According to r2SCAN+U+rVV10, NiFe2Br6Cl2 (P-3, No. 147) has a local magnetic moment on Ni of -1.58 μB, a local magnetic moment on Fe of 3.78 μB, a local magnetic moment on Br of 0.09 μB and a local magnetic moment on Cl of 0.20 μB.

According to r2SCAN meta-GGA, CaZn2In2 (I4/mmm, No. 139) has an ε2^inter(3 eV) of 17 and an ε2^inter(5 eV) of 3.9.